Computed values

[vdW-DF-cx] Ti2C (dititanium carbide) (I41/amd): D(E) averaged from about 0.4 eV below to about 0.4 eV above EF = 0.539 states/eV per atom
[r2SCAN meta-GGA] Ni3Zn2B (C2/m), P substituting for B, 1 in 6: D(E) averaged from about 0.4 eV below to about 0.4 eV above EF = 0.401 states/eV per atom
[HSE06 hybrid DFT] L10 PdCd: D(E) averaged from about 0.4 eV below to about 0.4 eV above EF = 0.222 states/eV per atom
[r2SCAN meta-GGA] ordered YIn0.2Al0.8 (P4/mmm), neutral missing Y atom (site 1 of 3), 40-site supercell: D(E) averaged from about 0.4 eV below to about 0.4 eV above EF = 0.505 states/eV per atom
[r2SCAN+SOC] MAX-phase niobium gallium carbide, Li dopant on a Ga site, sublattice concentration 1/8: D(E) averaged from about 0.4 eV below to about 0.4 eV above EF = 0.394 states/eV per atom
[r2SCAN+D3(BJ)] ordered Hf0.25Ti0.75Br2.5I0.5 (Cm) (remark: doubtful): D(E) averaged from about 0.4 eV below to about 0.4 eV above EF = 0.335 states/eV per atom, spin polarization ratio near the Fermi energy = 33.34 %, highest spin magnetic moment among all atomic sites = 1.093 μ_B, ΔE_mix vs. Amm2 Ti2Br5I and Amm2 Hf2Br5I = -28.24 meV atom⁻¹
[MVS] Ga2AlN2P (P63mc), Hg dopant on a Ga site (3-fold site), Hg doping level: 6.25%: D(E) averaged from about 0.4 eV below to about 0.4 eV above EF = 0.051 states/eV per atom
[r2SCAN meta-GGA] ordered In0.25Ga0.5Al0.25As (C2/m), neutral missing In atom, 32-site supercell: D(E) averaged from about 0.4 eV below to about 0.4 eV above EF = 0.387 states/eV per atom
[HSE06 hybrid DFT] Ca6IrAg5 (C2/m): D(E) averaged from about 0.4 eV below to about 0.4 eV above EF = 0.456 states/eV per atom
[HSE06 hybrid DFT] PtIn2 (Fm-3m), Cd substituting for Pt, 12.5% Cd: D(E) averaged from about 0.4 eV below to about 0.4 eV above EF = 0.333 states/eV per atom
[r2SCAN meta-GGA] TiMo3STe7 (Pm), neutral missing Te atom (site 7 of 7), 24-site supercell: D(E) averaged from about 0.4 eV below to about 0.4 eV above EF = 0.490 states/eV per atom
[HSE06 hybrid DFT] W-Mo-Ru-Ir compound W3Mo3RuIr (R3), Pt dopant on an Ir site, sublattice concentration 1/4: D(E) averaged from about 0.4 eV below to about 0.4 eV above EF = 0.771 states/eV per atom
[DFT (PBEsol)] barium calcium tin oxide Ba3CaSn2O9 (P-3m1), neutral missing Ba atom (site 1 of 2), 30-site supercell: D(E) averaged from about 0.4 eV below to about 0.4 eV above EF = 0.958 states/eV per atom
[GFN1-xTB (tight binding)] TaW2MoSe8 (P-6m2), neutral Se vacancy (site 2 of 4), 36-atom cell: D(E) averaged from about 0.4 eV below to about 0.4 eV above EF = 0.310 states/eV per atom
[r2SCAN meta-GGA] Ni3In2Se2 shandite, S dopant on a Se site, sublattice concentration 1/8: D(E) averaged from about 0.4 eV below to about 0.4 eV above EF = 0.469 states/eV per atom
[HSE06 hybrid DFT] lanthanum indium telluride La5InTe4 (I4/m), Se dopant on a Te site, sublattice concentration 1/16: D(E) averaged from about 0.4 eV below to about 0.4 eV above EF = 0.365 states/eV per atom